{"formula": "Cl substituting for Si at the coincidence interface of B20 CoSi(001) with two sheets of graphene", "case": "substituting on the most open Si site, one solute atom per 0.77 nm², matched at 4:15 surface cells, rotated by 15°, graphene strained by 0.8% and -3%", "xc": "r2SCAN+rVV10", "remark": "not checked against measurements; an idealized interface, with no sites tried inside the graphene; r2SCAN probably overstates its magnetism; may not be fully relaxed; the host has moments that may be an artifact; the interface was relaxed in a higher electronic state; the solute relaxes over 1 Å off that site", "E_seg relative to a substitutional site in bulk CoSi (negative if bound) [eV]": -4.46}
{"formula": "Mn substituting for Si at the B20 CoSi(001)/Ti-terminated TiN(111) coincidence interface", "case": "one solute atom per 1.15 nm², matched at 6:15 surface cells, rotated by 0°, TiN strained by 1.5% and -2.4%", "xc": "r2SCAN meta-GGA", "remark": "not checked against measurements; an idealized interface, with no sites tried inside the TiN; r2SCAN probably overstates its magnetism; the host has moments that may be an artifact; the interface was relaxed in a higher electronic state", "E_seg,min (from a substitutional site in bulk CoSi, negative if bound) [eV]": -0.80}
{"formula": "Al substituting for Co at the B20 CoSi(001)/O-terminated α-quartz SiO2(0001) coincidence interface", "case": "substituting for Co 1.7 Å from the interface plane, one solute atom per 1.54 nm², matched at 8:7 surface cells, rotated by 0°, SiO2 strained by 2.9% and 1.8%", "xc": "r2SCAN meta-GGA", "remark": "not checked against measurements; an idealized interface, with no sites tried inside the SiO2; the partner has distorted; r2SCAN probably overstates its magnetism; the host has moments that may be an artifact; the interface was relaxed in a higher electronic state", "E_seg relative to a substitutional site in bulk CoSi (negative if bound) [eV]": -2.18}